r2SCAN run on B2 AgSc, +1% biaxial strain in the (001) plane finished: density of states within about 0.2 eV of the Fermi level = 0.717 states/eV per atom, mean Fermi velocity = 5.187 10⁵ m/s, energy relative to the unstrained cell = 0.981 meV/atom, mean in-plane stress, positive in tension = 0.947 GPa
r2SCAN run on AsFeHf (P-62m, #189), on the lattice of NbFeAs (remark: doubtful: it relaxed to a cell whose proportions differ from the given one's by over 8%) finished: density of states within about 0.2 eV of the Fermi level = 1.060 states/eV per atom, shear modulus (Hill average) = 71.84 GPa, Young's modulus (Hill average) = 192.3 GPa, elastic constant C11 = 255.4 GPa, elastic constant C12 = 127.1 GPa, elastic constant C13 = 200.1 GPa
PBEsol run on Ni3SnZn2 (P-3m1, #164), +1.2% shear strain between [11-20] and [0001] finished: density of states within about 0.2 eV of the Fermi level = 0.497 states/eV per atom, energy relative to the unstrained cell = 0.210 meV/atom, shear stress = 0.434 GPa
HSE06 run on Nb7Ru (Im-3m, #229), +4.5% uniaxial strain along [001], other dimensions held finished: density of states within about 0.2 eV of the Fermi level = 0.942 states/eV per atom, energy relative to the unstrained cell = 29.53 meV/atom, uniaxial stress, positive in tension = 12.23 GPa
r²SCAN+rVV10 run on GeOs2PY (I4mm, #107) finished: density of states within about 0.2 eV of the Fermi level = 0.345 states/eV per atom
PBEsol run on Ti2Pd5Cu (I4/mmm) finished: density of states within about 0.2 eV of the Fermi level = 1.082 states/eV per atom, spin polarisation near the Fermi level = 47.48 %, largest spin moment on one atom = 0.349 μB
rev-vdW-DF2 run on Se6Sn2W (P-6m2, #187) finished: density of states within about 0.2 eV of the Fermi level = 0.350 states/eV per atom
LDA run on C2Y3 (R-3m, #166), at 1.5 GPa finished: density of states within about 0.2 eV of the Fermi level = 0.393 states/eV per atom
r²SCAN+rVV10 run on B2 InRh, +1% biaxial strain in the (110) plane finished: density of states within about 0.2 eV of the Fermi level = 0.554 states/eV per atom, mean Fermi velocity = 4.007 10⁵ m/s, energy relative to the unstrained cell = 1.888 meV/atom, mean in-plane stress, positive in tension = 2.158 GPa
SCAN run on InS (indium monosulfide) (Pm-3m, #221) finished: density of states within about 0.2 eV of the Fermi level = 0.231 states/eV per atom, mean Fermi velocity = 11.36 10⁵ m/s
LDA run on AuBaP (I-4m2, #119) finished: density of states within about 0.2 eV of the Fermi level = 0.155 states/eV per atom
HISS run on NbGe2 (niobium digermanide) (I4/mmm, #139), +1.5% biaxial strain in the (001) plane finished: density of states within about 0.2 eV of the Fermi level = 0.244 states/eV per atom, mean Fermi velocity = 8.958 10⁵ m/s, energy relative to the unstrained cell = 8.519 meV/atom, mean in-plane stress, positive in tension = 5.646 GPa
OFR2 run on Ir2NiPtSi4 (Amm2, #38) finished: density of states within about 0.2 eV of the Fermi level = 0.293 states/eV per atom
PBEsol run on CeCu2Mg (P63/mmc, #194) (remark: doubtful: the average over energy may be far from the value at the Fermi level itself, and can even change the other way) finished: density of states within about 0.2 eV of the Fermi level = 1.858 states/eV per atom
PBEsol run on Ge2MnPdY (I-4m2, #119), on the lattice of YMnNiGe2 finished: density of states within about 0.2 eV of the Fermi level = 0.802 states/eV per atom, spin polarisation near the Fermi level = -13.50 %, largest spin moment on one atom = 2.824 μB
HSE06 run on AuHfNi4 (F-43m, #216) finished: density of states within about 0.2 eV of the Fermi level = 0.420 states/eV per atom, shear modulus (Hill average) = 95.13 GPa, Young's modulus (Hill average) = 246.8 GPa, elastic constant C11 = 313.9 GPa, elastic constant C12 = 146.9 GPa, elastic constant C44 = 103.8 GPa
PBEsol run on Au5Li (P2/m, #10) finished: density of states within about 0.2 eV of the Fermi level = 0.254 states/eV per atom
PBEsol run on Ni5Pd (P-62m, #189) finished: density of states within about 0.2 eV of the Fermi level = 1.963 states/eV per atom, spin polarisation near the Fermi level = -84.11 %, shear modulus (Hill average) = 74.70 GPa, Young's modulus (Hill average) = 201.3 GPa, elastic constant C11 = 334.2 GPa, elastic constant C12 = 171.4 GPa
r2SCAN run on Al5Rh2Ti (Cm, #8), -0.8% uniaxial strain along [001] finished: density of states within about 0.2 eV of the Fermi level = 0.474 states/eV per atom, energy relative to the unstrained cell = 0.474 meV/atom, uniaxial stress, positive in tension = -1.345 GPa
HSE06 run on Sc4AlC2Pb (P-6m2) finished: density of states within about 0.2 eV of the Fermi level = 0.189 states/eV per atom, shear modulus (Hill average) = 67.13 GPa, Young's modulus (Hill average) = 163.3 GPa, elastic constant C11 = 198.9 GPa, elastic constant C12 = 67.43 GPa, elastic constant C13 = 30.04 GPa
LAK run on CrPd3 (I4/mmm, #139), at 2.5 GPa finished: density of states within about 0.2 eV of the Fermi level = 1.166 states/eV per atom, spin polarisation near the Fermi level = 65.37 %, largest spin moment on one atom = 3.493 μB
r²SCAN+SOC run on In7Te (Fm-3m, #225), +1.6% uniaxial strain along [111], other dimensions held (remark: doubtful: the k-mesh, or the interpolation on it, may be too coarse) finished: density of states within about 0.2 eV of the Fermi level = 0.359 states/eV per atom
WC run on BaIrO3 (barium iridate) (P63/mmc, #194) finished: density of states within about 0.2 eV of the Fermi level = 0.476 states/eV per atom
MS-B86bl run on Sr2Fe2CP2 (C2/m) finished: density of states within about 0.2 eV of the Fermi level = 0.527 states/eV per atom
mBEEF run on Mg2Be2ZnTe5 (R3m), at 0.5 GPa finished: density of states within about 0.2 eV of the Fermi level = 0.228 states/eV per atom
BLYP run on Ru3V (P63/mmc, #194) finished: density of states within about 0.2 eV of the Fermi level = 1.362 states/eV per atom
BEEF-vdW run on Ti3Cu5 (Cmmm), on the lattice of Ti3Co5 finished: density of states within about 0.2 eV of the Fermi level = 0.985 states/eV per atom
PBEsol run on GaPd2 (C2/m, #12) finished: density of states within about 0.2 eV of the Fermi level = 0.279 states/eV per atom, shear modulus (Hill average) = 49.39 GPa, Young's modulus (Hill average) = 135.4 GPa, Poisson's ratio (Hill average) = 0.370, longitudinal speed of sound in a polycrystal = 4.700 km/s, transverse speed of sound in a polycrystal = 2.133 km/s
r²SCAN-L run on BNTi2 (Cmcm, #63), +1.5% uniaxial strain along [010] finished: density of states within about 0.2 eV of the Fermi level = 0.385 states/eV per atom
r2SCAN run on Al2CuNi3 (P3m1, #156) finished: density of states within about 0.2 eV of the Fermi level = 0.675 states/eV per atom, shear modulus (Hill average) = 61.23 GPa, Young's modulus (Hill average) = 163.4 GPa, elastic constant C11 = 254.2 GPa, elastic constant C12 = 118.2 GPa, elastic constant C13 = 100.3 GPa
LDA run on NiRu5W2 (Amm2, #38) finished: density of states within about 0.2 eV of the Fermi level = 0.691 states/eV per atom
HSE06 run on La3Pt4Sc (P4/mmm, #123), on the lattice of Ca3ScPt4 (remark: doubtful) finished: density of states within about 0.2 eV of the Fermi level = 0.567 states/eV per atom